Formula, Space group, Case, Functional, Remark, Result
C16H6O8Pb2, C2/m, -, r2SCAN+rVV10, -, electron affinity of an isolated layer 2.41 eV; layer thickness between outermost atomic planes 8.22 angstrom; d_interlayer (bulk) 9.34 angstrom; distance of closest approach between atoms of different layers 2.79 angstrom
Sr5Ge2P6, "Pbam, No. 55", "(100) surface plane, top layer half a plane of Sr, then P", r2SCAN+rVV10, -, directionally averaged tensile surface stress 0.7 N/m
MgScGaO4, Imma, "Al on Mg's site, in the growth that favours it most", r2SCAN with HSE06 band edges, -, formation energy (E_F = E_g/2) -0.53 eV
BiTlTe2, "R-3m, No. 166", "antisite tellurium on the thallium sublattice (Te_Tl), in the growth limit that most favours this defect", r2SCAN+rVV10 with HSE06 band edges, further charges may be stable, formation energy (E_F = E_g/2) 1.11 eV